Simulation summary

When gaseous ReO2⁺ (triplet, cation of: rhenium dioxide) is calculated with B2GP-PLYP-D3(BJ)//ωB97X-D3(BJ) (remark: the singlet is spin-contaminated, so the true gap may differ much; a ground state's spin is unsure), the singlet–triplet electronic energy gap (E_S − E_T) is 0.13 eV.
We ran r2SCAN-D4//ωB97X-D3(BJ) on the electron-induced heterolytic cleavage SbH3 → SbH2⁺ + H⁻ in the gas phase (remark: not checked against measurements) and found that its thermodynamic threshold energy at 0 K is 10.92 eV.
When the reaction Si-Si + H2 → Si-H + H-Si of one molecule with one Si-Si bond in a-Si:H with C_H = 10 at.% (simulation cell: H12Si108) (at one 2.36 Å bond picked as typical, with the attacked Si bonded to 4 Si, and the leaving Si to 4 Si at angles of 88°, 102° and 111° to the bond, in the product) is calculated with r2SCAN+rVV10 (remark: a learned potential made the glass; other bonds change too), the internuclear distance r(Si–Si), attacked atom to leaving atom is 3.21 angstrom, the distance of the molecule's attacking hydrogen atom from the attacked silicon atom is 1.61 angstrom, the attacking hydrogen–transferred hydrogen separation is 2.42 angstrom and the r(leaving Si···transferred H) is 1.54 angstrom.
We ran rev-vdW-DF2 on the reaction CN* → C* + N* on Mo/Si-terminated tetragonal MoSi2(110) (remark: this method missed its lab check) and found that its forward activation barrier from the adsorbed reactant is 1.42 eV.
We ran transition-state theory on r2SCAN+rVV10 on H2 adsorbed on a full inhibitor layer of (dimethylamino)trimethylsilane (bound by SiMe3(NMe2) + H* → SiC3H9* + C2H7N; 3.9 per nm²) on amorphous Ta2O5 surface bearing 4.7 OH groups per nm² (1.27 nm² surface unit cell, gas-phase pressure of 10 Pa) (remark: this method missed its lab check on layers' densities and losses; one patch of a glass that a learned potential made; the slab has a lower form) and found that its log10 of the equilibrium fractional coverage of the molecular (non-dissociated) precursor state at 250 °C, ignoring its reactions is -7.2.
We ran transition-state theory on RPBE//r2SCAN+rVV10 on the reaction O-H* + O-SiH2(NHtBu)* → (O)2SiH2* + tBuNH2 (later ligand exchange; following O-H* + SiH2(NHtBu)2 → O-SiH2(NHtBu)* + tBuNH2; the grafted Si is bonded to one O of the surface) on hydroxyl-terminated α-Al2O3(0001), 15.3 bridging OH per nm² (1.37 nm² simulation cell) (remark: r2SCAN+rVV10 missed its lab check on barriers; a higher saddle may lie on the way) and found that its log10(k/s⁻¹) at 100 °C is -0.2, its log10(k/s⁻¹) at 200 °C is 2.4, its log10(k/s⁻¹) at 300 °C is 4.1 and its log10(k/s⁻¹) at 400 °C is 5.3.
We ran PBE0-D3(BJ)//ωB97X-D3(BJ) on the reactant complex of the gas-phase reaction Si(CH3)2(N(CH3)2)2 + Si(O)(OSiH3)2 → Si(CH3)2(N(CH3)2)(OSi(OSiH3)2(N(CH3)2)) (singlet; second reactant: a molecular model of a silanone, which is an Si=O; surface modeled: silica) (remark: not checked against measurements) and found that its 298 K enthalpy referenced to the isolated reactants is -179.2 kJ mol⁻¹.
When the gas-phase reaction MoF2(OH)3 → MoF(OH)3 + F is calculated with a collision-limit estimate on CCSD(T)//PBE0-D3(BJ) (remark: not checked against measurements), the log10 of an upper bound on the high-pressure rate constant in s⁻¹ at 200 °C is -30.3, the log10 of an upper bound on the high-pressure rate constant in s⁻¹ at 300 °C is -22.0 and the log10 of an upper bound on the high-pressure rate constant in s⁻¹ at 400 °C is -16.2.
We ran r2SCAN+rVV10 on rev-vdW-DF2 geometries on single Ag atom on freestanding 1H-TaS2 monolayer with one S vacancy in the top S layer (remark: this method missed its lab check; noisy, as this method makes the sheet falsely magnetic) and found that its binding energy at the most stable site, relative to the free atom (positive = bound) is 2.74 eV, its penetration transition-state energy vs. free atom is 1.10 eV, its ΔE at the most stable site, relative to an adatom on the defect-free sheet is -0.67 eV and its energy difference between the penetration transition state and an adatom on the pristine sheet, positive if the transition state is higher is 3.17 eV.
When the gas-phase dissociative ionization e⁻ + MoH3 → MoH2⁺ (rearranged) + H + 2 e⁻ is calculated with CCSD(T)//ωB97X-D3(BJ) (remark: not checked against measurements), the thermodynamic threshold energy at 0 K is 9.43 eV.
When the gas-phase reaction MoOCl4 + Si(OH)(OSiH3)3 → Mo(OSi(OSiH3)3)(OH)Cl4 (second reactant: a molecular model of a lone silanol; surface modeled: silica) is calculated with ωB97X-D3(BJ) (ωB97X-V for some structures), the molar activation entropy from infinitely separated reactants along the singlet reaction path at 1 bar and 298 K is -204.0 J/(mol K) and the zero-point energy correction to the activation enthalpy from separated reactants (singlet pathway) is -6.1 kJ mol⁻¹.
When beta′-MgAg is calculated with RPBE (remark: not checked against measurements), the squared Drude plasma energy is 68.5 eV².
When a vacant Sr site (Va_Sr) in tetragonal SrTiO3 (charge -1, spin 1/2, about C1 symmetry, nucleus: O with 2 Ti at 2.08 to 2.09 Å and 2 Sr at 2.72 to 2.78 Å, with the most spin) is calculated with DD-PBE0 on HSE06 geometries (remark: this charge is never the stable one; some of the distortion may be the host's own), the ¹⁷O isotropic hyperfine coupling constant is -39.2 MHz, the ¹⁷O anisotropic HFCC A_aniso (A∥ = A_iso + 2A_aniso) is -116 MHz, the ¹⁷O nuclear quadrupole coupling e²Qq/h is -13.5 MHz and the net unpaired spin inside the atomic Voronoi polyhedron is 0.785 electrons.
We ran GGA-PBEsol on interstitial C (C_i) in Si2 Ta1 in #180 (remark: not checked against measurements) and found that its formation energy above that of the most favorable C site, at the Ta-rich extreme where the formation energy of a native defect falls to zero is 1.25 eV, its formation energy above that of the most favorable C site, at the Si-rich extreme where the formation energy of a native defect falls to zero is 1.00 eV and its ΔE_f relative to the most stable C site (midpoint chemical potentials) is 0.21 eV.
We ran HSE on wz-AlN:Be,Zr with 16.7% Be and 16.7% Zr as percentages of all cation sites (σ = 0, monodomain, single SQS configuration, Al32Be8Zr8N48) (remark: not checked against measurements) and found that its stiffness coefficient C11 is 302 GPa, its stiffness coefficient C12 is 136 GPa, its stiffness coefficient C13 is 128 GPa, its stiffness coefficient C33 is 267 GPa and its stiffness coefficient C44 is 108 GPa.
We ran PBEsol on r2SCAN+rVV10 geometries on a free-standing (112) film of 8 cation layers cut from tetragonal (P42/nmc) HfO2 (indexed on a 3.6 × 3.6 × 5.2 Å cell, with 1 NH3 taken up on each face per 36 Å² cell) (remark: not checked against measurements; it may have no barrier to the lower form; only metastable) and found that its surface formation energy (mean of both faces, relative to the crystal and free NH3 at 0 K) is 0.9 J/m^2, its relative energy ΔE taking the bulk m-phase (P21/c) and isolated NH3 at 0 K as zero is 404.2 meV per cation and its energy of adsorption on the initially bare film, per NH3 (negative when energetically favoured) is -1.712 eV.